Calculated properties

Within AM05, W₃S₈O (No. 65) (at p = 8 GPa) is found to have a density of states within about 0.4 eV of the Fermi level of 0.544 states/eV per atom.